## Na2AlNiO4 (P2/m, monoclinic)
DFT (r2SCAN) results
remark: not the ground state
mean distance from the Ni site to its 6 nearest neighbours: 1.980 Å